Simulation summary

1. Cu3SbSe4 (P-43m): r2SCAN+rVV10 average DOS within approximately ±0.4 eV of the Fermi level 0.380 states/eV per atom
2. HfTi4Mo3Si8 (Pmm2), Ga substituting for Si (site 2 of 4), 1 in 16: HSE substitutional energy 0.15 eV
3. Ca2YGa6 (P6/mmm), (10-10) facet, 6.3 Å thick layer: HSE12s theoretical VBM–CBM gap 0.00 eV
4. Nb5MoC3N3 (P3m1), neutral Nb vacancy (site 1 of 5), 48-atom cell, from the pure elements: mBEEF (remark: doubtful: it includes the strain energy of another functional's geometry) E_form 2.89 eV
5. stannite Cu2HgGeS4 (I-42m), Co_{Ge} center, 1 out of 5: HSE theoretical largest spacing between adjacent energy levels near the Fermi level 0.905 eV, theoretical energy of the lowest unoccupied state relative to the highest occupied state 0.000 eV, cell spin magnetic moment 1 μB, largest single-site spin moment (m_max) 2.256 μB; vs experiment: undoped Cu2HgGeS4 (high-temperature orthorhombic, Pmn21): band gap 1.6 eV
6. Zr4PtGa (I422), (100) surface, 13.3 Å film: HSE theoretical VBM–CBM gap 0.00 eV
7. Cu2As2ClF9 (P1), dopants on nearby sites: rVV10 (remark: not the ground state) cell spin magnetic moment 4 μB, largest single-site spin moment (m_max) 0.727 μB, pair association energy (negative favors association) 0.035 eV
8. NiGeP3 (Cc), (010) facet, 21.1 Å thick layer: HISS theoretical VBM–CBM gap 0.00 eV
9. La6RuIr2Rh (R3), Y substituting for La (site 2 of 2), 1 in 18: r²SCAN a 7.215 Å, c 19.47 Å, average distance from the impurity site to the 4 nearest atoms 2.860 Å, relative change in mean atomic volume -0.748 %
10. Fe2Co3 (P-6m2), Ir_{Co} center (site 4 of 4), with 16.7% iridium: GGA-PBEsol a 2.531 Å, c 20.40 Å, average distance from the impurity site to the 12 nearest atoms 2.560 Å, relative change in mean atomic volume 11.26 %
11. Lu2NbVO8 (I-4m2): LDA ΔE_f -3.35 eV/atom
12. Si (Ia-3), Ga substituting for Si, 1 in 64: PET-OMat-S (machine-learned potential) substitutional energy 0.37 eV
13. VW3Rh8 (C2/m): GGA-PBEsol (remark: doubtful: it relaxed to a cell whose proportions differ from the given one's by over 8%) average volume per atom 14.0 Å³ per atom
14. ZnCoTe2O6 (P2_1/c): r2SCAN+rVV10 ΔE_f -1.24 eV/atom
15. Sc4SnBiN2 (P-6m2), O_{N} center, 1 out of 8: r²SCAN substitutional energy -1.75 eV
16. Ba2LaYSe4 (P2/m), Y_{Ba}^{0} center (site 2 of 2), periodic cell with 32 atoms: GGA-PBEsol average DOS within approximately ±0.4 eV of the Fermi level 0.421 states/eV per atom
17. Ti6SnPb (F4_132): r²SCAN average volume per atom 18.1 Å³ per atom
18. delafossite LaCuO2 (R-3m), Mo_{La} center, 1 out of 13: r²SCAN (remark: doubtful: differences from other cells or methods may come from unequal k-meshes, smearings or other settings) largest single-site spin moment (m_max) 2.452 μB
19. La18Ir3Co2Ni (P-1): GGA-PBEsol ΔE_f -0.19 eV/atom
20. D019 WIr3, (10-10) facet, 14.3 Å thick layer: r2SCAN+D3(BJ)-ATM (remark: doubtful) average DOS within approximately ±0.2 eV of the Fermi level 0.674 states/eV per atom
21. HfNi2Si2 (I4/mmm), Bi_{Ni} center, with 25% bismuth: N12-SX average DOS within approximately ±0.4 eV of the Fermi level 0.329 states/eV per atom
22. Li3VOF5 (P1), Fe_{V} center, 1 out of 4: GGA-PBEsol substitutional energy 4.20 eV
23. TiRu2NiAl2 (P4mm), Hf substituting for Ti, 1 in 4: SevenNet-l3i5 (machine-learned potential) substitutional energy 0.25 eV
24. Cs2CaI4 (I4/mmm): HSE average volume per atom 52.5 Å³ per atom
25. In5GaAl2N2P6 (Cm): GGA-PBEsol ΔE_f -0.19 eV/atom
26. SrTeF6 (C2/m): GGA-PBEsol ΔE_f -2.78 eV/atom
27. Ag2La4HgSn (Pmmm): GGA-PBEsol ΔE_f -0.45 eV/atom
28. Al4Si (I4/m), (110) surface, 13.2 Å film: HSE (remark: doubtful: it includes the strain energy of another functional's geometry) surface energy γ 1.04 J/m²
29. RhPt2 (I4_1/amd): HISS average DOS within approximately ±0.4 eV of the Fermi level 1.124 states/eV per atom
30. Y2Hf2Ir3 (R-3m), (10-11) facet, 7.8 Å thick layer: HISS work function Φ 3.02 eV
31. InGaAlN3 (P3m1), Al_{Ga}^{0} center, periodic cell with 24 atoms: PBE0@PBE theoretical largest spacing between adjacent energy levels near the Fermi level 2.686 eV, theoretical energy of the lowest unoccupied state relative to the highest occupied state 2.686 eV
32. AuCu3Al2 (I41/amd): r2SCAN+rVV10 average DOS within approximately ±0.4 eV of the Fermi level 0.214 states/eV per atom